Relaxed structures from a DFT study of Nb on Al's site in GaAlAs2 (P-4m2)

They can include metastable forms and reference structures, such as a clean host or a free molecule. Learned potentials proposed many of the starting structures, and made any amorphous part.

A periodic cell (Al23As48Ga24Nb, charge -1, atomic moments summing to 0.8 μB), relaxed in r2SCAN:
96
Lattice="8.0284 0 -11.3381 4.0142 12.0426 -5.6691 8.0284 4.0142 11.3381" pbc="T T T"
Al 10.052 10.037 -14.167
As 10.044 8.028 -12.753
As 10.049 12.042 -12.754
As 14.053 11.993 -12.743
Ga 8.034 8.017 -11.333
Ga 12.052 8.02 -11.325
Ga 8.045 12.038 -11.337
Ga 12.062 12.017 -11.317
As 7.979 2.007 -9.936
As 8.035 6.014 -9.915
As 12.043 6.011 -9.916
As 8.03 10.029 -9.918
As 12.042 10.014 -9.892
As 16.059 14.039 -9.912
Nb 10.034 2.013 -8.497
Al 6.035 6.014 -8.494
Al 10.04 6.041 -8.5
Al 6.028 10.036 -8.5
Al 10.037 10.034 -8.504
Al 14.055 10.024 -8.491
Al 14.054 14.049 -8.503
As 6.039 4.01 -7.079
As 10.043 4.072 -7.063
As 6.027 8.027 -7.086
As 10.035 8.043 -7.088
As 14.05 8.02 -7.077
As 6.029 12.036 -7.091
As 10.048 12.04 -7.111
As 14.057 12.041 -7.089
Ga 4.035 4.009 -5.66
Ga 4.023 8.03 -5.659
Ga 8.036 8.033 -5.662
Ga 12.037 8.02 -5.661
Ga 8.055 12.05 -5.676
Ga 12.041 12.048 -5.677
Ga 16.063 12.04 -5.667
Ga 8.048 4.034 -5.639
Ga 12.04 4.028 -5.64
As 12.035 10.041 -4.257
As 4.022 2.002 -4.242
As 8.034 2.004 -4.243
As 4.017 6.021 -4.245
As 8.026 6.044 -4.223
As 12.055 6.031 -4.215
As 4.021 10.04 -4.249
As 8.033 10.037 -4.248
As 16.06 10.035 -4.243
As 12.061 14.046 -4.24
As 16.073 14.051 -4.244
Al 2.017 2.003 -2.826
Al 6.035 2.007 -2.841
Al 2.013 6.02 -2.828
Al 6.024 6.029 -2.831
Al 10.037 6.026 -2.82
Al 14.059 6.029 -2.819
Al 6.027 10.02 -2.836
Al 10.033 10.038 -2.833
Al 14.04 10.049 -2.847
Al 10.055 14.045 -2.825
Al 14.066 14.05 -2.831
As 2.011 4.017 -1.427
As 6.039 4.021 -1.444
As 10.04 4.013 -1.416
As 14.044 3.997 -1.444
As 6.021 8.022 -1.415
As 10.032 8.034 -1.41
As 14.041 8.052 -1.437
As 10.034 12.037 -1.412
As 14.053 12.044 -1.417
Ga 4.04 4.003 -0.017
Ga 8.027 4.008 0.001
Ga 12.052 4.016 0
Ga 16.044 4.019 -0.015
Ga 8.023 8.024 0.012
Ga 12.044 8.026 0.003
Ga 16.044 8.022 -0.017
Ga 8.018 12.011 0.018
Ga 12.039 12.034 0.001
As 4.067 2.01 1.409
As 8.018 6.013 1.428
As 12.026 6.019 1.431
As 12.053 10.029 1.431
As 12.049 14.043 1.423
As 8.045 10.016 1.454
Al 6.012 6.012 2.843
Al 10.023 6.019 2.842
Al 14.036 6.02 2.839
Al 10.031 14.034 2.824
Al 10.051 10.023 2.853
As 6.019 4.01 4.26
As 10.043 4.013 4.256
As 10.047 8.021 4.267
As 10.046 12.038 4.255
Ga 8.028 4.012 5.672
Ga 8.032 8.021 5.68
As 8.036 6.016 7.103

A periodic cell (Al23As48Ga24Nb, charge +1, atomic moments summing to 0.7 μB), relaxed in r2SCAN:
96
Lattice="8.0284 0 -11.3381 4.0142 12.0426 -5.6691 8.0284 4.0142 11.3381" pbc="T T T"
As 10.034 8.031 -12.764
As 10.031 12.04 -12.759
As 14.048 12.013 -12.694
Ga 12.036 8.036 -11.345
Ga 11.995 12.035 -11.293
As 8.002 2.01 -9.982
As 8.025 6.03 -9.917
As 12.052 6.031 -9.916
As 8.028 10.035 -9.919
As 12.043 10.022 -9.901
As 16.064 14.045 -9.9
Al 6.007 2.008 -8.486
Nb 10.035 2.007 -8.503
Al 10.037 6.04 -8.525
Al 10.029 10.023 -8.507
Al 14.053 10.04 -8.492
As 6.018 4.019 -7.091
As 6.019 8.03 -7.092
As 10.038 8.021 -7.083
As 14.052 8.029 -7.09
As 6.024 12.038 -7.107
As 10.044 12.036 -7.104
As 14.049 12.047 -7.086
As 10.038 4.046 -7.028
Ga 8.023 8.024 -5.675
Ga 12.05 8.026 -5.668
Ga 8.035 11.997 -5.705
Ga 12.041 12.04 -5.67
Ga 16.057 12.041 -5.67
Ga 7.984 4.023 -5.63
Ga 12.089 4.019 -5.626
As 4.012 2.006 -4.255
As 4.017 6.021 -4.252
As 12.041 10.034 -4.252
As 16.057 10.038 -4.25
As 12.04 14.049 -4.254
As 8.025 2.009 -4.229
As 8.029 6.036 -4.233
As 12.049 6.032 -4.23
As 4.009 10.029 -4.246
As 8.034 10.027 -4.246
As 16.051 14.046 -4.249
Al 6.02 10.02 -2.853
Al 6.007 2.009 -2.835
Al 10.039 2.01 -2.823
Al 6.016 6.034 -2.836
Al 10.038 6.02 -2.824
Al 14.065 6.024 -2.833
Al 10.043 10.031 -2.835
Al 14.049 10.044 -2.845
Al 10.056 14.05 -2.815
Al 18.055 14.049 -2.836
Al 14.048 14.051 -2.833
As 2.009 4.022 -1.44
As 6.033 4.022 -1.432
As 10.037 4.016 -1.414
As 14.04 4.012 -1.431
As 6.024 8.038 -1.413
As 10.038 8.03 -1.42
As 14.038 8.038 -1.434
As 10.04 12.037 -1.423
As 14.052 12.043 -1.426
Ga 8.029 4.021 0.005
Ga 12.044 4.011 0.004
Ga 4.02 4.062 -0.038
Ga 8.036 8.027 0.003
Ga 12.043 8.035 0.003
Ga 16.052 8.079 -0.042
Ga 8.074 12.03 0.04
Ga 12.051 12.041 -0.003
Ga 16.056 12.051 -0.006
As 4.045 2.009 1.36
As 8.036 6.024 1.425
As 12.05 6.023 1.417
As 8.036 10.021 1.441
As 12.045 10.039 1.421
As 12.045 14.047 1.414
Al 6.031 6.028 2.836
Al 10.043 6.023 2.838
Al 10.048 10.035 2.845
Al 14.047 10.04 2.834
Al 10.049 14.042 2.837
Al 14.049 14.041 2.824
As 6.026 4.02 4.247
As 10.035 4.016 4.245
As 10.034 8.027 4.249
As 10.038 12.042 4.25
Ga 12.038 16.01 5.63
Ga 8.036 4.014 5.668
Ga 12.034 4.011 5.668
Ga 8.028 8.032 5.669
Ga 12.035 8.029 5.667
Ga 12.042 12.037 5.666
As 8.031 6.022 7.083
Al 10.035 6.022 8.492
Al 10.036 10.047 8.491

A periodic cell (Al11As24Ga12Nb, charge +2), relaxed in HSE06 with forces of up to 0.17 eV/Å left:
48
Lattice="-4.0142 -8.0284 -5.6691 4.0142 -8.0284 5.6691 -8.0284 4.0142 5.6691" pbc="T T T"
Al -6.058 -6.025 -2.797
Nb -2.011 -6.01 -2.803
As -2.007 -12.041 -1.419
As -6.035 -8.039 -1.433
As -2.011 -8.048 -1.417
As -6.035 -4 -1.428
As -2.006 -3.969 -1.405
Ga -4.086 -8.025 0.036
Ga -8.05 -4.082 -0.036
Ga -4.077 -4.02 0.039
As -0.004 -14.047 1.425
As -4.011 -10.04 1.414
As -0.013 -10.022 1.429
As -8.013 -6.036 1.418
As -4.005 -6.024 1.43
As 0 -6.015 1.445
As -8.048 -2.012 1.417
As -4.029 -2.004 1.422
As -0.017 -2.003 1.43
Al -6.022 -10.035 2.816
Al -2.023 -10.018 2.838
Al -10.027 -6.055 2.787
Al -6.015 -6.026 2.834
Al -2.023 -2.023 2.843
Al -2.008 -6.019 2.851
Al -6.008 -2.017 2.876
As -6.026 -12.039 4.222
As -6.024 -8.038 4.228
As -6.011 -4.031 4.244
As -2.006 -4.017 4.245
As -6.009 0.007 4.235
As -2.002 -8.03 4.252
As 1.997 -8.024 4.255
Ga -8.014 -7.962 5.635
Ga -4.025 -7.966 5.629
Ga -8.015 3.959 5.629
Ga -0.006 -8.025 5.681
Ga -7.968 -3.993 5.701
Ga -4.002 -4.007 5.667
Ga -0.005 -4.01 5.665
Ga -7.961 -0.008 5.7
Ga -4.014 -0.017 5.673
As -3.992 -6.014 7.084
As 0.013 -6.015 7.078
As -4.014 -2.013 7.089
Al -6.007 -5.977 8.453
Al -1.988 -6.022 8.493
Al -6.005 -2.005 8.504

A periodic cell (Al11As24Ga12Nb, charge +1, net moment 1 μB), relaxed in HSE06 with forces of up to 0.13 eV/Å left:
48
Lattice="-4.0142 -8.0284 -5.6691 4.0142 -8.0284 5.6691 -8.0284 4.0142 5.6691" pbc="T T T"
Al -6.027 -6.028 -2.824
Nb -2 -6.013 -2.804
As -2.007 -12.028 -1.429
As -2.003 -8.062 -1.367
As -6.028 -8.03 -1.427
As -6.023 -4.016 -1.438
As -2.014 -3.966 -1.361
Ga -4.013 -12.037 -0.002
Ga -4.059 -8.036 0.036
Ga -8.035 -4.058 -0.039
Ga -4.061 -4.003 0.038
As -0.003 -14.042 1.385
As -4.02 -10.046 1.432
As -0.001 -10.037 1.434
As -8.023 -6.027 1.412
As -4.013 -6.019 1.429
As 0.011 -6.013 1.437
As -8.025 -2.016 1.366
As -4.038 -1.993 1.438
As -0.014 -1.99 1.44
Al -6.03 -10.041 2.83
Al -2.013 -10.029 2.837
Al -10.029 -6.025 2.807
Al -6.022 -6.021 2.83
Al -2.001 -6.013 2.835
Al -2.023 -2.013 2.847
Al -6.034 -2.009 2.862
As -6.03 -12.053 4.227
As -6.027 -8.029 4.226
As -1.997 -8.023 4.233
As 2 -8.033 4.243
As -6.021 -4.023 4.245
As -2.006 -4.016 4.247
As -6.025 0.007 4.241
Ga -8.023 -7.985 5.64
Ga -4.013 -7.995 5.627
Ga -8.027 3.98 5.639
Ga -0.005 -8.028 5.672
Ga -7.988 -4.012 5.705
Ga -4.01 -4.016 5.667
Ga -7.988 0.012 5.705
Ga -4.019 -0.01 5.669
As -4.001 -6.029 7.08
As 0.013 -6.019 7.079
As -4.016 -2.013 7.085
Al -6.008 -6.01 8.476
Al -1.996 -6.026 8.49
Al -6.008 -2.001 8.508

A periodic cell (Al11As24Ga12Nb, net moment 2 μB), relaxed in HSE06 with forces of up to 0.10 eV/Å left:
48
Lattice="-4.0142 -8.0284 -5.6691 4.0142 -8.0284 5.6691 -8.0284 4.0142 5.6691" pbc="T T T"
Al -6.035 -6.028 -2.844
Nb -2.011 -6.012 -2.816
As -2.017 -12.044 -1.438
As -2.008 -8.086 -1.367
As -6.018 -8.025 -1.422
As -6.014 -4.022 -1.44
As -2.002 -3.945 -1.361
Ga -8.027 -8.026 -0.002
Ga -4.029 -8.043 0.033
Ga 0.013 -8.045 0.025
Ga -8.018 -4.028 -0.023
Ga -4.03 -3.994 0.026
Ga 0.02 -3.985 0.027
As -0.051 -14.056 1.377
As -4.03 -10.052 1.44
As 0.003 -10.054 1.431
As -8.023 -6.02 1.418
As -4.011 -6.016 1.425
As 0.007 -6.014 1.414
As -7.979 -2.01 1.377
As -4.01 -1.99 1.441
As 0.011 -1.981 1.437
Al -6.037 -10.043 2.841
Al -2.009 -10.036 2.834
Al -10.026 -6.023 2.834
Al -6.019 -6.021 2.835
Al -1.995 -6.009 2.825
Al 2.005 -6.02 2.831
Al -6.014 -2.001 2.843
Al -1.997 -2.001 2.843
As -6.029 -12.049 4.241
As -6.026 -8.03 4.238
As -1.995 -8.017 4.223
As 1.995 -8.027 4.229
As -6.027 -4.015 4.243
As -2.007 -4.011 4.243
As -6.025 0.005 4.247
Ga -8.04 -8.02 5.647
Ga -4 -8.022 5.642
Ga -0.002 -8.027 5.669
Ga -4.017 -4.016 5.666
Ga -0.002 -4.016 5.67
As -4.017 -6.028 7.079
As -0.016 -6.024 7.09
As -4.02 -2.008 7.084
Al -6.018 -6.017 8.498
Al -2.019 -6.022 8.501
Ga -4.029 -4.028 11.313

A periodic cell (Al11As24Ga12Nb, charge -1, net moment 1 μB), relaxed in HSE06:
48
Lattice="-4.0142 -8.0284 -5.6691 4.0142 -8.0284 5.6691 -8.0284 4.0142 5.6691" pbc="T T T"
Al -6.022 -6.03 -2.852
Nb -2.048 -5.999 -2.822
As -2.017 -12.034 -1.45
As -5.989 -4.027 -1.452
As -1.992 -8.058 -1.387
As -6 -8.017 -1.414
As -1.987 -3.953 -1.378
Ga -4.006 -12.044 0.002
Ga 0.005 -8.063 0.018
Ga -8.023 -8.017 -0.008
Ga -3.989 -8.046 0.036
Ga -7.986 -4 -0.018
Ga -3.999 -3.983 0.025
Ga 0.011 -3.969 0.024
As -0.059 -14.065 1.367
As -4.026 -10.058 1.45
As 0.016 -10.069 1.43
As -8.027 -6.012 1.412
As -4.016 -6.007 1.429
As 0.018 -6.012 1.4
As -8.017 -2.012 1.409
As 0.015 -1.972 1.445
As -4.017 -1.98 1.451
Al -6.033 -10.047 2.842
Al -1.991 -10.047 2.826
Al -10.021 -6.001 2.842
Al -6.021 -6.02 2.829
Al -1.985 -6.003 2.808
Al -6.034 -1.997 2.833
Al -1.994 -1.988 2.843
As -6.013 -12.054 4.238
As -6.016 -8.027 4.229
As -1.983 -8.014 4.196
As 2.002 -8.033 4.215
As -6.025 -4.013 4.237
As -2.001 -4.008 4.238
As -6.027 0.007 4.243
Ga -3.977 -8.057 5.64
Ga -8.034 -8.036 5.639
Ga 0.004 -8.029 5.657
Ga -4.016 -4.023 5.66
As -4.016 -6.039 7.066
As -0.014 -6.029 7.087
As -4.013 -2.007 7.075
Al -6.007 -6.031 8.497
Al -2.021 -6.021 8.494
Al -6.021 -2.003 8.493
Ga -4.021 -4.024 11.305

A periodic cell (Al11As24Ga12Nb, charge -2), relaxed in HSE06 with forces of up to 0.24 eV/Å left:
48
Lattice="-4.0142 -8.0284 -5.6691 4.0142 -8.0284 5.6691 -8.0284 4.0142 5.6691" pbc="T T T"
Al -6.03 -6.033 -2.859
Nb -2.091 -5.995 -2.904
Al -2.013 -9.98 -2.795
As -2.039 -12.028 -1.46
As -5.993 -4.029 -1.453
As -6.011 -8.019 -1.408
As -2.003 -7.982 -1.408
As -1.988 -4.029 -1.392
Ga -0.029 -12.049 -0.032
Ga -0.034 -8.069 0.023
Ga -3.972 -8.044 0.037
Ga -7.991 -4.002 -0.013
Ga -3.983 -3.983 0.02
Ga -0.015 -3.961 0.026
As -0.094 -14.076 1.333
As -4.045 -10.064 1.449
As 0.01 -10.079 1.432
As -8.053 -6.015 1.419
As -4.037 -6.004 1.426
As -0.01 -6.009 1.39
As -8.041 -2.013 1.408
As -4.029 -1.974 1.449
As 0.009 -1.969 1.446
Al -6.054 -10.051 2.839
Al -2.001 -10.055 2.821
Al -6.04 -6.02 2.829
Al -2.005 -6.002 2.801
Al 1.972 -6.016 2.824
Al -6.051 -1.995 2.823
Al -2.003 -1.985 2.842
Al 2.007 -10.086 2.858
As -6.028 -12.054 4.238
As -6.034 -8.028 4.223
As -1.997 -8.014 4.184
As 1.982 -8.041 4.193
As -6.05 -4.013 4.239
As -2.019 -4.008 4.24
As -6.046 0.01 4.239
Ga -3.987 -8.058 5.644
Ga 3.984 -8.057 5.628
Ga -0.006 -8.028 5.651
Ga -4.042 -4.026 5.662
Ga -0.006 -4.021 5.673
Ga -4.027 0.019 5.659
As -4.042 -6.037 7.066
As -0.031 -6.034 7.087
As -4.039 -2.004 7.071
Al -2.043 -6.016 8.491

A periodic cell (Al11As24Ga12Nb, charge -4), relaxed in HSE06 with forces of up to 0.11 eV/Å left:
48
Lattice="-4.0142 -8.0284 -5.6691 4.0142 -8.0284 5.6691 -8.0284 4.0142 5.6691" pbc="T T T"
Nb -2.923 -6.017 -3.438
Al -2.12 -10.109 -2.777
Al -5.544 -6.035 -2.508
As -2.16 -7.932 -1.631
As -2.124 -4.108 -1.633
As -1.862 -12.054 -1.357
As -6.064 -8.104 -1.291
As -5.984 -3.941 -1.335
Ga -0.176 -7.971 -0.142
Ga -0.169 -4.064 -0.123
Ga -3.892 -12.131 0.027
Ga -3.957 -8.083 0.014
Ga -7.995 -3.912 0.032
Ga -3.916 -3.936 -0.008
Ga -11.275 -4.004 0.551
As -0.809 -14.045 0.761
As -0.02 -9.92 1.348
As -8.109 -5.986 1.434
As -4.012 -5.994 1.383
As -0.019 -6.022 1.372
As -0.077 -2.122 1.388
As -3.996 -10.087 1.452
As -8.293 -1.968 1.487
As -4.054 -1.96 1.47
Al -6.021 -10.045 2.838
Al -1.961 -10.037 2.843
Al -6.031 -5.974 2.773
Al -2.009 -6.015 2.824
Al -6.163 -1.98 2.76
Al 1.929 -9.969 2.878
Al 1.934 -6.041 2.934
Al -2.034 -2.01 2.877
As -5.889 -7.975 4.146
As -5.924 -12.092 4.169
As -6.073 -3.981 4.213
As -6.085 -0.005 4.234
As -1.894 -8.016 4.251
As 2.182 -8.046 4.322
As -1.983 -4.031 4.292
Ga -3.912 -8.08 5.657
Ga 0.156 -7.974 5.684
Ga -4.041 -4.024 5.672
Ga -4.095 -0.008 5.724
Ga -7.207 -8.048 6.22
As -4.053 -6.041 7.094
As -4.08 -2.025 7.139
As 0.16 -6.052 7.24
Al -1.969 -6.055 8.432

A periodic cell (Al11As24Ga12Nb, charge -3, net moment 1 μB), relaxed in HSE06:
48
Lattice="-4.0142 -8.0284 -5.6691 4.0142 -8.0284 5.6691 -8.0284 4.0142 5.6691" pbc="T T T"
Nb -2.805 -6.01 -3.363
Al -2.077 -10.123 -2.75
Al -6.056 -6.037 -2.682
As -2.087 -7.945 -1.6
As -2.061 -4.093 -1.6
As -5.966 -3.981 -1.379
As -1.815 -12.062 -1.315
As -6.047 -8.07 -1.332
Ga -0.121 -7.968 -0.102
Ga -0.115 -4.065 -0.088
Ga -3.899 -12.082 -0.026
Ga -3.939 -8.047 -0.002
Ga -3.907 -3.979 -0.018
Ga -7.976 -3.932 0.007
Ga -11.264 -4.005 0.6
As -0.79 -14.052 0.917
As -3.999 -10.064 1.422
As 0.003 -9.921 1.379
As -8.098 -5.989 1.423
As -4.006 -6 1.404
As 0.012 -6.018 1.404
As -0.036 -2.126 1.424
As -8.252 -1.976 1.447
As -4.055 -1.982 1.431
Al -6.015 -10.038 2.824
Al -1.968 -10.043 2.816
Al -6.038 -5.985 2.781
Al -1.991 -6.015 2.825
Al -6.149 -1.994 2.76
Al -2.033 -2.005 2.848
Al 1.942 -9.949 2.904
Al 1.969 -6.037 2.957
As -5.939 -12.067 4.186
As -5.908 -7.987 4.156
As -1.9 -8.028 4.23
As -6.057 -3.988 4.211
As -6.065 -0.013 4.23
As -1.989 -4.018 4.272
As 2.221 -8.034 4.36
Ga -3.915 -8.076 5.634
Ga 0.149 -8.009 5.639
Ga -4.035 -4.019 5.671
Ga -4.072 -0.011 5.717
Ga -7.209 -8.045 6.245
As -4.091 -6.043 7.076
As -0.032 -6.039 7.144
As -4.066 -2.025 7.133
Al -2.07 -6.037 8.471

A periodic cell (Al11As24Ga12Nb, charge -1, net moment 3 μB), relaxed in HSE06 with forces of up to 0.11 eV/Å left:
48
Lattice="-4.0142 -8.0284 -5.6691 4.0142 -8.0284 5.6691 -8.0284 4.0142 5.6691" pbc="T T T"
Nb -2.137 -6.02 -2.937
Al -1.988 -9.985 -2.809
Al -6.057 -6.03 -2.831
As -2.036 -12.021 -1.461
As -6.002 -8.027 -1.405
As -1.962 -8.023 -1.374
As -6 -4.025 -1.431
As -1.969 -4.016 -1.38
Ga -0.034 -12.019 -0.042
Ga -8.023 -8.017 0.003
Ga -3.976 -8.038 0.016
Ga 0.012 -8.047 0.035
Ga -7.994 -3.998 0.004
Ga -3.98 -3.992 0.004
Ga 0.006 -3.975 0.035
As -0.202 -14.046 1.286
As 0.001 -10.07 1.438
As -4.029 -10.049 1.441
As -8.016 -6.013 1.429
As -4.002 -6.011 1.423
As 0.021 -6.012 1.419
As -7.964 -2.012 1.429
As -3.986 -1.995 1.445
As 0.035 -1.96 1.444
Al -6.033 -10.046 2.848
Al -2.008 -10.047 2.838
Al -6.004 -6.022 2.839
Al -1.986 -6.01 2.824
Al 2.006 -6.021 2.839
Al -6.001 -1.998 2.844
Al -1.977 -1.986 2.839
Al 1.994 -10.085 2.852
As 1.984 -8.05 4.209
As -6.017 -8.032 4.247
As -1.99 -8.02 4.223
As -6.022 -4.014 4.247
As -2.004 -4.004 4.242
As -6.016 -12.051 4.255
As -6.026 0.006 4.258
Ga 3.987 -8.044 5.629
Ga -3.985 -8.058 5.665
Ga 0.004 -8.029 5.679
Ga -4.016 -4.027 5.669
Ga -0.003 -4.02 5.678
As -4.037 -6.04 7.086
As -0.043 -6.025 7.105
As -4.016 -2.01 7.086
Al -2.042 -6.024 8.509

A periodic cell (Al11As24Ga12Nb, charge +2), relaxed in DD-RSH-CAM with forces of up to 0.18 eV/Å left:
48
Lattice="-4.0142 -8.0284 -5.6691 4.0142 -8.0284 5.6691 -8.0284 4.0142 5.6691" pbc="T T T"
Al -6.061 -6.025 -2.795
Nb -2.011 -6.008 -2.801
As -2.005 -12.043 -1.423
As -2.012 -8.05 -1.427
As -6.033 -8.04 -1.438
As -6.036 -3.999 -1.434
As -2.004 -3.966 -1.413
Ga -4.083 -8.026 0.036
Ga -8.05 -4.081 -0.034
Ga -4.075 -4.019 0.036
As -0.007 -14.049 1.436
As -4.011 -10.042 1.422
As -0.014 -10.021 1.432
As -8.011 -6.036 1.426
As -4.004 -6.022 1.432
As -8.048 -2.011 1.423
As -4.029 -2.006 1.429
As -0.018 -2 1.432
As -0.001 -6.016 1.453
Al -6.023 -10.035 2.815
Al -2.022 -10.018 2.838
Al -10.028 -6.058 2.785
Al -6.012 -6.026 2.834
Al -2.022 -2.023 2.843
Al -2.009 -6.02 2.852
Al -6.008 -2.017 2.877
As -6.023 -12.039 4.217
As -6.026 -8.039 4.222
As -2.001 -8.031 4.249
As -6.011 -4.032 4.239
As -2.008 -4.017 4.239
As -6.012 0.008 4.229
As 1.995 -8.023 4.251
Ga -8.013 -7.966 5.638
Ga -4.026 -7.968 5.629
Ga -8.014 3.964 5.628
Ga -0.006 -8.028 5.682
Ga -7.971 -3.992 5.699
Ga -4.002 -4.01 5.668
Ga -0.005 -4.007 5.662
Ga -7.962 -0.01 5.701
Ga -4.014 -0.015 5.671
As -3.991 -6.018 7.092
As 0.013 -6.013 7.079
As -4.015 -2.011 7.091
Al -6.008 -5.974 8.452
Al -1.986 -6.021 8.493
Al -6.003 -2.004 8.503

A periodic cell (Al11As24Ga12Nb, charge +1, net moment 1 μB), relaxed in DD-RSH-CAM with forces of up to 0.13 eV/Å left:
48
Lattice="-4.0142 -8.0284 -5.6691 4.0142 -8.0284 5.6691 -8.0284 4.0142 5.6691" pbc="T T T"
Al -6.031 -6.029 -2.825
Nb -1.998 -6.013 -2.802
As -2.006 -12.028 -1.435
As -1.995 -8.066 -1.376
As -6.026 -8.03 -1.432
As -6.024 -4.017 -1.446
As -2.02 -3.963 -1.368
Ga -4.013 -12.034 -0.005
Ga -4.055 -8.035 0.033
Ga -8.034 -4.061 -0.039
Ga -4.063 -4.001 0.038
As -0.005 -14.037 1.395
As -4.018 -10.046 1.438
As 0.001 -10.036 1.44
As -8.022 -6.03 1.421
As -4.012 -6.018 1.43
As 0.011 -6.014 1.445
As -8.023 -2.022 1.372
As -4.038 -1.994 1.447
As -0.017 -1.988 1.441
Al -6.031 -10.041 2.829
Al -2.011 -10.029 2.837
Al -10.033 -6.028 2.804
Al -6.019 -6.021 2.83
Al -2.003 -6.014 2.837
Al -2.022 -2.013 2.848
Al -6.034 -2.008 2.864
As -6.028 -12.052 4.222
As -6.028 -8.03 4.22
As -1.997 -8.024 4.231
As 1.999 -8.028 4.239
As -6.019 -4.023 4.239
As -2.007 -4.016 4.241
As -6.028 0.008 4.235
Ga -8.023 -7.986 5.641
Ga -4.016 -7.997 5.629
Ga -0.005 -8.03 5.675
Ga -7.986 -4.011 5.705
Ga -4.01 -4.018 5.668
Ga -7.991 0.009 5.704
Ga -4.02 -0.008 5.667
As -4.001 -6.032 7.087
As 0.011 -6.016 7.081
As -4.016 -2.011 7.087
Al -6.007 -6.007 8.478
Al -1.994 -6.025 8.49
Al -6.007 -1.999 8.507
Ga -4.011 -4.043 11.309

A periodic cell (Al11As24Ga12Nb, net moment 2 μB), relaxed in DD-RSH-CAM:
48
Lattice="-4.0142 -8.0284 -5.6691 4.0142 -8.0284 5.6691 -8.0284 4.0142 5.6691" pbc="T T T"
Al -6.039 -6.028 -2.844
Nb -2.008 -6.012 -2.814
As -2.016 -12.045 -1.442
As -2.009 -8.09 -1.372
As -6.015 -8.024 -1.427
As -6.016 -4.022 -1.446
As -2 -3.943 -1.365
Ga -8.028 -8.024 -0.005
Ga -4.029 -8.045 0.034
Ga 0.013 -8.044 0.024
Ga -8.017 -4.03 -0.021
Ga -4.031 -3.991 0.024
Ga 0.02 -3.986 0.028
As -0.053 -14.058 1.386
As -4.03 -10.054 1.449
As 0.003 -10.053 1.434
As -8.022 -6.022 1.426
As -4.011 -6.014 1.427
As 0.007 -6.016 1.421
As -7.977 -2.008 1.379
As -4.009 -1.992 1.45
As 0.011 -1.979 1.44
Al -6.04 -10.043 2.841
Al -2.007 -10.036 2.834
Al -10.027 -6.025 2.833
Al -6.016 -6.021 2.835
Al -1.997 -6.01 2.825
Al -6.015 -2.002 2.843
Al -1.994 -2 2.843
As -6.027 -12.049 4.237
As -6.028 -8.03 4.232
As -1.993 -8.017 4.218
As 1.993 -8.025 4.223
As -6.024 -4.015 4.239
As -2.009 -4.011 4.237
As -6.027 0.005 4.241
Ga -8.04 -8.022 5.649
Ga -4 -8.02 5.64
Ga -0.002 -8.029 5.671
Ga -4.016 -4.019 5.667
Ga -0.003 -4.013 5.668
As -4.018 -6.03 7.087
As -0.018 -6.022 7.091
As -4.02 -2.006 7.085
Al -6.019 -6.015 8.498
Al -2.017 -6.022 8.501
Al -6.022 -2.005 8.499
Ga -4.029 -4.025 11.311

A periodic cell (Al11As24Ga12Nb, charge -1, net moment 3 μB), relaxed in DD-RSH-CAM:
48
Lattice="-4.0142 -8.0284 -5.6691 4.0142 -8.0284 5.6691 -8.0284 4.0142 5.6691" pbc="T T T"
Al -6.028 -6.03 -2.852
Nb -2.05 -5.998 -2.818
As -2.015 -12.037 -1.453
As -5.992 -4.026 -1.459
As -1.992 -8.065 -1.39
As -5.998 -8.017 -1.418
As -1.985 -3.946 -1.379
Ga -4.007 -12.042 0.001
Ga 0.009 -8.061 0.017
Ga -8.023 -8.015 -0.01
Ga -3.989 -8.046 0.039
Ga -7.985 -4.004 -0.015
Ga -4.003 -3.983 0.023
Ga 0.016 -3.97 0.025
As -0.065 -14.066 1.371
As 0.014 -10.066 1.434
As -8.028 -6.015 1.422
As -4.017 -6.005 1.432
As 0.017 -6.013 1.406
As -8.019 -2.012 1.411
As 0.014 -1.971 1.449
As -4.027 -10.059 1.457
As -4.016 -1.982 1.457
Al -6.035 -10.046 2.841
Al -1.991 -10.045 2.826
Al -10.022 -6.005 2.841
Al -6.02 -6.02 2.829
Al -1.987 -6.003 2.807
Al -6.034 -1.999 2.831
Al -1.994 -1.988 2.844
As -6.009 -12.053 4.234
As -6.016 -8.027 4.224
As -1.98 -8.014 4.19
As 2 -8.03 4.21
As -6.022 -4.013 4.231
As -2.002 -4.008 4.231
As -6.027 0.006 4.234
Ga -3.976 -8.055 5.641
Ga -8.032 -8.035 5.64
Ga 0.004 -8.031 5.659
Ga -4.015 -4.025 5.662
As -4.016 -6.041 7.075
As -0.016 -6.027 7.089
As -4.012 -2.005 7.075
Al -6.008 -6.027 8.495
Al -2.02 -6.02 8.494
Al -6.018 -2.003 8.491
Ga -4.019 -4.024 11.303

A periodic cell (Al11As24Ga12Nb, charge -2), relaxed in DD-RSH-CAM:
48
Lattice="-4.0142 -8.0284 -5.6691 4.0142 -8.0284 5.6691 -8.0284 4.0142 5.6691" pbc="T T T"
Al -6.038 -6.032 -2.858
Nb -2.078 -6.001 -2.887
Al -2.015 -9.985 -2.805
As -2.041 -12.025 -1.466
As -5.993 -4.028 -1.458
As -6.011 -8.017 -1.412
As -2.004 -7.997 -1.408
As -1.991 -4.016 -1.397
Ga -0.031 -12.05 -0.035
Ga -0.03 -8.065 0.024
Ga -3.976 -8.042 0.039
Ga -7.99 -4.005 -0.015
Ga -3.986 -3.987 0.022
Ga -0.014 -3.967 0.024
As -0.096 -14.074 1.343
As 0.003 -10.077 1.431
As -8.052 -6.018 1.422
As -4.04 -6.004 1.437
As -0.005 -6.01 1.404
As -8.034 -2.012 1.407
As -4.028 -1.976 1.45
As -0.001 -1.974 1.445
As -4.042 -10.063 1.45
Al -2.003 -10.054 2.819
Al -6.05 -10.049 2.839
Al -6.043 -6.02 2.83
Al -2.005 -6.004 2.803
Al 1.977 -6.015 2.829
Al -6.048 -1.997 2.824
Al -2.007 -1.984 2.844
Al 2.003 -10.078 2.85
As -6.027 -12.054 4.23
As -6.034 -8.027 4.219
As -1.994 -8.016 4.18
As 1.986 -8.041 4.191
As -6.048 -4.013 4.233
As -2.02 -4.009 4.234
As -6.044 0.011 4.233
Ga -3.986 -8.053 5.642
Ga 3.986 -8.056 5.628
Ga -0.004 -8.027 5.65
Ga -4.042 -4.024 5.661
Ga -0.008 -4.021 5.671
Ga -4.027 0.015 5.66
As -4.042 -6.034 7.07
As -0.035 -6.032 7.09
As -4.036 -2.006 7.081
Al -2.045 -6.017 8.49
